Simulation summary

[a collision-limit estimate on ωB97M(2)//PBE0-D3(BJ)] the gas-phase reaction SbH2(NHtBu) → SbH2 + NHtBu (remark: not checked against measurements): upper limit of log10 k∞ (k∞ in s⁻¹) at 200 °C = -7.4, upper limit of log10 k∞ (k∞ in s⁻¹) at 300 °C = -2.9, upper limit of log10 k∞ (k∞ in s⁻¹) at 400 °C = 0.3
[r²SCAN] a-InGaZnO4 (cooling rate 3 K/ps), O atom (bonded to 3 In and 1 Ga; 3.23 Å from the defect) at an O vacancy holding two H (charge +2; as one H on metal and a hydroxyl; the missing O was bonded to 2 In and 1 Ga; nearest metals Ga at 1.9 Å, In at 2.0 Å, In at 2.3 Å, Ga at 3.3 Å and Zn at 3.6 Å) (remark: such values missed their lab check; a learned potential made the glass): ¹⁷O quadrupole coupling constant (C_Q) = 4.77 MHz, electric-field-gradient (EFG) asymmetry η = 0.10
[PBE0-D3(BJ)//ωB97X-D3(BJ)] I⁻ formation from gaseous CClBrI by electron-induced ion-pair dissociation, leaving CClBr⁺ (remark: not checked against measurements): thermochemical reaction threshold ΔE(0 K) = 7.73 eV
[RPBE] grain-boundary C in fcc Cu (Σ7 twist, (111) plane), A = 1.16 nm² per solute (remark: only its sign in r2SCAN was checked against measurements): Rice-Wang change in cleavage work per impurity atom (negative when embrittling), impurity left in place on cleavage = 0.67 eV
[RPBE] single sulfur atom on the (111) face of platinum (remark: not checked against measurements): ΔE_ads from the free atom (negative = exothermic) = -4.672 eV
[transition-state theory on ωB97M(2)//PBE0-D3(BJ)] gas-phase reaction SiH3(NEtMe) → SiH3(NHMe) + C2H4 (remark: not checked against measurements): log10(k∞/s⁻¹) at 200 °C = -19.0, log10(k∞/s⁻¹) at 300 °C = -13.3, log10(k∞/s⁻¹) at 400 °C = -9.4
[PBEsol on r2SCAN geometries] RuTi in Pm-3m, cubic, Ti vacancy migration, matrix self-diffusion (remark: not checked against measurements; activation energies built on it missed their lab check): Em (3D) = 2.65 eV
[RPBE//rev-vdW-DF2] Pt2Si (diplatinum silicide) in I4/mmm, tetragonal, (001) slab, outer planes as cut: Pt2/Si/Pt2/Si at depths of 0.0/1.5/3.0/4.5 Å, axes: 4.0 × 4.0 × 6.0 Å (remark: not checked against measurements): work function φ = 5.34 eV [experimental value: Pt2Si (I4/mmm): work function = 5.6 eV (approximate mid-value of reported values)]
[r2SCAN+rVV10] amorphous SiN:H containing 20 at.% hydrogen (modeled as Si44N62H26), one triplet O2 molecule, in a ring of 7 Si and 7 N atoms at the bottleneck of a single cell, with a closest contact of 1.76 Å (O–H), centered 1.27 Å from the nearest atom in the unperturbed amorphous structure (remark: the glass is a bond-switching model; the search can miss sites where the gas takes an electron or reacts; for the intact gas, which may also react with the glass; the gas is partly an ion, which semilocal DFT favours; some of the gas's spin passes to the glass): site-to-site jump distance across the barrier = 6.5 Å, maximum net displacement of a glass atom in the jump over the barrier = 1.3 Å, single-hop migration barrier from the shallower site (coarser settings) = 2.85 eV, saddle-point energy of that single hop relative to its lower-energy endpoint (lower-precision settings) = 3.25 eV
[RPBE//rev-vdW-DF2] NH2N adsorbed on the N/Ti termination of TiN(100) (remark: the same calculation in rev-vdW-DF2 missed its lab check): formation energy referenced to gas-phase NH3 and H2 = 2.55 eV
[GGA-PBEsol] fluorinated monoclinic ZrO2(-111), with 18.0 F per nm², band of the Zr-F stretch of F bonded to Zr (6 modes per cell), in-plane cell area of 1.3 nm² (remark: not checked against measurements; rough, from few k-points): in-plane infrared intensity Ix + Iy per cell = 430 km/mol
[harmonic transition-state theory on RPBE//rev-vdW-DF2] the reaction Si2H6* + F* → SiH3SiH2* + HF* on Si-terminated hexagonal MoSi2(10-11) (remark: a bond is so stretched that an adsorbate may be little more than its pieces): log10 of the reverse rate coefficient in s⁻¹ per surface site at 300 °C, for unit coverages of the reacting species = 3.8